Calculations on a Zn atom (bonded to 4 O; 3.30 Å from the defect) at interstitial H (charge -1; as a hydroxyl; nearest metals Zn at 2.4 Å, Zn at 2.5 Å, Zn at 2.6 Å, Zn at 2.6 Å and Zn at 2.7 Å) in amorphous In-Zn oxide (In:Zn = 1:3) with HSE06 on r²SCAN geometries (remark: such values missed their lab check; a learned potential made the glass; it may ionize in a larger cell; metals trap two of the electrons, and in HSE06 such forms are almost never as stable as charge +1) yield a ⁶⁷Zn C_Q of 21.3 MHz.
Calculations on CHFCl₂ → CHFCl + Cl (gas phase) with r²SCAN-D4//ωB97X-D3(BJ) (remark: not checked against measurements) yield an energy required to break the bond at T = 0 K of 3.28 eV.
Calculations on *SiHBr₃ → *SiBr₃ + *H on TaSi₂(101̄2) (Si-terminated) with harmonic transition-state theory on RPBE//rev-vdW-DF2 (remark: the saddle is mainly another motion than the bond's breaking) yield a log10 of the site-normalized backward rate constant in s⁻¹ at unit coverages, 300 °C of 5.6 and a log10 of the probability of reaction per surface impingement from the gas at 300 °C of -8.6.
Calculations on ZnEt2 adsorbed on hydroxylated β-Ga2O3(010), with 5.8 terminal OH and 5.8 bridging OH per nm² (coverage 0.73 per nm², intact) with RPBE-D3//r²SCAN+rVV10 (remark: not checked against measurements) yield an adsorbate binding energy Eb (more negative = stronger binding) of -0.89 eV.
Calculations on a vacuum-separated Hf₀.₅Zr₀.₅O₂ (112) slab containing 3 cation planes and constructed from the tetragonal structure (space group P42/nmc) (indexed on a 3.6 × 3.6 × 5.2 Å cell, Hf and Zr in alternate planes, bare, held to its symmetry) with r²SCAN+rVV10 (remark: not checked against measurements; keeps its phase only while its symmetry is held) yield a magnitude of the in-plane relative cation–anion displacement in the middle of the slab of 0.026 Å and an absolute value of the out-of-plane polar displacement u_OOP (cations relative to anions, slab centre) of 0.000 Å.
With PBEsol ΔSCF on r²SCAN+rVV10 geometries, we obtain for a surface Al atom (bonded to 3 O, and to Cl of the adsorbate; 0.4 Å above the adsorbate-free surface's top heavy atom; one of 2 alike) beside the adsorbed product of the step HfCl3* → HfCl2* + Cl* (earlier: HfCl4 dissociates at its bond to Cl) on clean α-Al₂O₃(0001) slab (coverage 0.73 per nm²) (remark: its lab check passed, but had no case like this; the product may have lower forms) an Al 2p3/2 core-level shift with respect to the substrate line of 0.49 eV.
With r2SCAN, we obtain for the CsCl-type RuAl(110) / C11b MoSi2(110) junction (listed from the bottom up, matched at 11:8 surface cells, strained by up to 2.1%, each crystal's close-packed rows turned from the last one's by 13°) (remark: an idealized interface) a sum of net atomic Bader charges in the bottom RuAl per unit area of -0.4 e/nm² and an upper-MoSi₂ net Bader charge per unit area of 0.4 e/nm².
With r²SCAN+rVV10, we obtain for wurtzite-type AlN with yttrium substituted on 16.7% of the cation sites ((0001) film at -3% biaxial strain, one quasi-random Al40Y8N48 cell, single domain) an e33^clamped-ion of -0.66 C/m², an internal-strain contribution to the piezoelectric constant e33 of 1.81 C/m² and a frozen-ion elastic constant C33 of 455 GPa.
With r2SCAN, we obtain for Hg replacing Si (Hg(Si)) in zinc-blende Si₀.₅Ge₀.₅ (an ordered alloy, in its lowest form at each charge) (remark: not checked against measurements) a lowest principal value of the force dipole tensor at defect charge q = -1, Fermi level at the top of the valence band (positive when it dilates the crystal) of 0.5 eV, a P2 (principal elastic dipole components ordered P1 ≤ P2 ≤ P3, positive = expansive), q = -1, EF = E_VBM of 8.3 eV and a P_max(q = -1, EF = E_VBM), largest eigenvalue of the elastic dipole tensor (positive = expansion) of 8.3 eV.
Calculations on Al(N(CH₃)₂)2Cl adsorbed on a (100)-oriented, aluminum-terminated RuAl substrate with optB88-vdW//rev-vdW-DF2 (remark: the same calculation in rev-vdW-DF2 missed its lab check) yield an adsorption energy ΔE_ads (exothermic negative) of -3.27 eV and an E_f [Al(s)/CH₄(g)/NH₃(g)/HCl(g)/H₂(g) references] of -1.40 eV.
Calculations on the reactant complex of the gas-phase reaction HfCp2Cl2 + Si(OH)2(OSiH3)2 → Hf(OSi(OH)(OSiH3)2)CpCl2 + CpH (singlet; second reactant: a molecular model of a geminal silanol; surface modeled: silica) with ωB97M-V//ωB97X-D3(BJ) (remark: not checked against measurements) yield a relative enthalpy at 298 K (vs. separated reactants) of -42.9 kJ/mol.
With r²SCAN+rVV10, we obtain for MoCl5 adsorbed on a full inhibitor layer of butylamine (bound by BuNH2 → C4H10N* + ½ H2; 6.1 per nm²), less one molecule per cell, on clean (110) surface of tungsten (1.48 nm² cell) (remark: it binds more strongly between the inhibitors; the adsorbed precursor is ionized, so this holds only at about one per cell) a d(Cl_mol···H_inh), shortest of 2.71 Å, a z-position of the precursor Mo relative to the top heavy atom of the undisturbed layer of 1.8 Å and a net molecular charge in the adsorbed state (Bader partitioning) of -0.74 e.
With RPBE//rev-vdW-DF2, we obtain for the reaction Al(hfac)* → Al* + hfac* on Rh(111) (hfac: hexafluoroacetylacetonate) (remark: this method puts whole depositions too far uphill) an energy change of the surface reaction, each species adsorbed on its own of 1.32 eV.
Calculations on a Ti interstitial defect (Tiᵢ) in baddeleyite-type hafnium(IV) oxide (charge -1, spin 1/2, about C1 symmetry, nucleus: Ti with 6 O at 2.05 to 2.64 Å and 3 Hf at 2.51 to 2.79 Å, part of the defect and with the most spin) with DD-PBE0 on HSE06 geometries (remark: transition-metal guests' couplings missed their lab check; much of the isotropic part may be the PAW potential's error; the orbital term is left out, and may be large) yield a ⁴⁷Ti Fermi contact term a_iso of -15.9 MHz.
With HSE06 ΔSCF on r²SCAN+rVV10 geometries, we obtain for an O atom (in OH; bonded to H, and to Al of the surface) of reacted H2O (split into OH (on Al) and H (on N)) on clean AlN(101̄0) (coverage 1.08 per nm²) (remark: not checked against measurements; other products may be lower) a ΔBE(O 1s) vs. gas-phase H₂O (reference O bonded to 2 H) of -4.36 eV.
With r²SCAN+rVV10, we obtain for the reaction Si-C + HBr → Si-Br + H-C of one molecule with one Si-C bond in hydrogenated amorphous silicon carbonitride (SiCN:H) with 39% H (modelled as Si36N22C28H54) (at one 1.92 Å bond picked for a low transition state, with the attacked Si bonded to 2 N and 2 C, and the leaving C to 1 H and 3 Si at angles of 93°, 102° and 146° to the bond) (remark: the glass is a bond-switching model) a ΔZPE of the pre-reaction complex (vs. free molecule + bare glass) of 0.04 eV and a zero-point contribution to the energy of reaction (referenced to the isolated molecule and pristine glass) of 0.18 eV.
With transition-state theory on ωB97M-V//r²SCAN+rVV10, we obtain for the reaction AsH3(g) + H* → AsH2* + H2(g) (exchange with a surface group; the two bonds swap partners) at a surface Si atom that is rebonded to a step on stepped H-covered Si(001)-(2×1) with SB steps of the rebonded type (4.73 nm² cell) (remark: not checked against measurements; a lower path may exist) a log10 k_ads→TS (k in s⁻¹) at 800 °C of 0.2.
Calculations on Si₂H₆_ad → 2 SiH₃_ad on Co/Si-terminated CoSi(100) with optB88-vdW//rev-vdW-DF2 (remark: not checked against measurements) yield an energy change of the surface reaction, each species adsorbed on its own of -0.13 eV.
With transition-state theory on rev-vdW-DF2 on r²SCAN+rVV10 geometries, we obtain for one O atom on free-standing pristine monolayer h-BN (remark: not checked against measurements; bonds of the sheet break open; the atom probably desorbs more easily than it passes; rough, by a factor of ten or more; no tunnelling) a log₁₀(k/s⁻¹) for through-sheet barrier crossing from the landing site at 25 °C of -47.7 and a log₁₀(k/s⁻¹) for through-sheet barrier crossing from the landing site at 400 °C of -13.9.
Calculations on Rh on C's site in 3C-SiC [F-43m] (charge +1, no free-carrier scattering, 1e20 defects/cm³) with PBEsol (partly with r²SCAN force constants) + T-matrix and Boltzmann transport (remark: the same calculation in r2SCAN missed its lab check on dopants that give free carriers; the defect's scattering is probably a little low; may not be converged in the phonon mesh; from a small supercell, whose images affect the defect strongly) yield a κL (300 K, defect IFC perturbation only) of 251 W m⁻¹ K⁻¹.
With ωB97M-V/C-PCM//B3LYP-D4, we obtain for the solution-phase oxidation by HO₂⁻ of the Si–Ge linkage in Si(GeH₃)₃–GeH₃ (a cluster mimicking SiGe, with water as solvent) (3 further explicit waters, etchant at 1 mol/L, multistep oxidation) (remark: this method missed its lab check; ωB97M-V's barriers for Ge and SiGe are far above those from measured etch rates) an activation free energy at 25 °C (largest rise from the reactants or any earlier minimum) of 65.3 kJ/mol and a log10 of the Eyring rate constant per bond (s⁻¹) at 25 °C and 1 M etchant of 1.3.
Calculations on an O atom (bonded to 2 In and 2 Zn; 3.05 Å from the defect) at interstitial H (charge -1; as H on metal; nearest metals Zn at 1.7 Å, Zn at 1.8 Å, Zn at 2.7 Å, Zn at 3.1 Å and Zn at 3.2 Å) in amorphous InGaZnO_x (In/Ga/Zn molar ratio 5/1/6) with LAK on r²SCAN geometries (remark: such values missed their lab check; a learned potential made the glass; usually not the lowest form at this charge) yield a ¹⁷O quadrupole coupling C_Q (eQV_zz/h) of -2.21 MHz.
With r²SCAN with spin–orbit coupling + Boltzmann transport, we obtain for Ta2Si [I4/mcm] (remark: the same calculation in r2SCAN missed its lab check) a phonon-limited electrical resistivity along a at 373 K of 59.0 uOhm cm, a c-axis phonon-limited resistivity at 373 K of 37.8 uOhm cm and a ρph,avg at 373 K (average over directions) of 49.7 uOhm cm.
Calculations on rock salt AlN with Er on 25% of the cation sites (stress-free, one quasi-random Al36Er12N48 cell) with HSE06 on r²SCAN+rVV10 geometries (remark: not checked against measurements; 4f levels left out) yield a valence-band maximum relative to that of the wurtzite phase, aligned at the anions of 0.73 eV and a lowest unoccupied level relative to that of the wurtzite phase, aligned at the anions of -0.39 eV.